{"compound": "BaSrRu₂O₆", "space_group": "I-42m, no. 121", "system": "substitutional bismuth impurity at the ruthenium site (Bi_Ru), 1 in 6", "method": "DFT (PBEsol)", "density of electronic states g(E) within roughly 0.4 eV on either side of the Fermi level [states/eV per atom]": 0.495, "spin polarisation in the vicinity of the Fermi level [%]": -10.67, "total spin magnetic moment of the cell [μB]": 8.877, "largest atomic spin magnetic moment [μB]": 1.088}
{"compound": "Ti₂Mo", "space_group": "I4/mmm, no. 139", "method": "r2SCAN+SOC", "density of electronic states g(E) within roughly 0.4 eV on either side of the Fermi level [states/eV per atom]": 1.435}
{"compound": "Nb₅Cr₄Al", "space_group": "P4/mmm, no. 123", "method": "DFT (PBEsol)", "density of electronic states g(E) within roughly 0.4 eV on either side of the Fermi level [states/eV per atom]": 0.918}
{"compound": "Zr13Re2Te12", "space_group": "P1", "system": "close pair", "method": "DFT (r2SCAN)", "density of electronic states g(E) within roughly 0.4 eV on either side of the Fermi level [states/eV per atom]": 0.570, "pair interaction energy E_int (negative values indicate attraction) [eV]": 1.015}
{"compound": "Hf₅Ga", "space_group": "Cmmm, no. 65", "system": "substitutional lead impurity at the gallium site (Pb_Ga), 1 in 6", "method": "DFT (r2SCAN)", "density of electronic states g(E) within roughly 0.4 eV on either side of the Fermi level [states/eV per atom]": 0.952}
{"compound": "Ti₆Ga₂C", "space_group": "P-62m, no. 189", "method": "r2SCAN+D3(BJ)+SOC", "density of electronic states g(E) within roughly 0.4 eV on either side of the Fermi level [states/eV per atom]": 0.765}
{"compound": "NiAu3", "space_group": "P4/mmm", "method": "hybrid DFT (HSE06)", "density of electronic states g(E) within roughly 0.4 eV on either side of the Fermi level [states/eV per atom]": 0.418}
{"compound": "Sc₃Ni₂In₄", "space_group": "P-6, no. 174", "system": "substitutional gallium impurity at the indium site (Ga_In) (11-fold site), 1 in 12", "method": "r2SCAN+rVV10+SOC", "density of electronic states g(E) within roughly 0.4 eV on either side of the Fermi level [states/eV per atom]": 0.373}
{"compound": "CuIn₄", "space_group": "C2/m, no. 12", "system": "neutral carbon at an interstitial site (Cᵢ), 30-atom cell", "method": "HSE12s", "density of electronic states g(E) within roughly 0.4 eV on either side of the Fermi level [states/eV per atom]": 0.331}
{"compound": "CaCo2Ga3", "space_group": "Cmcm", "system": "Cd substituting for Ga (9-fold site), 1 in 12", "method": "hybrid DFT (HSE06)", "density of electronic states g(E) within roughly 0.4 eV on either side of the Fermi level [states/eV per atom]": 0.415}
{"compound": "USiS", "space_group": "P4/nmm, no. 129", "method": "DFT (r2SCAN)", "density of electronic states g(E) within roughly 0.4 eV on either side of the Fermi level [states/eV per atom]": 0.884, "spin polarisation in the vicinity of the Fermi level [%]": 58.99, "largest atomic spin magnetic moment [μB]": 1.816}
{"compound": "HfZr₃SeTe₇", "space_group": "Pm, no. 6", "system": "substitutional arsenic impurity at the tellurium site (As_Te) (site 5 of 7), 1 in 14", "method": "r2SCAN+D3(BJ)", "density of electronic states g(E) within roughly 0.4 eV on either side of the Fermi level [states/eV per atom]": 0.223}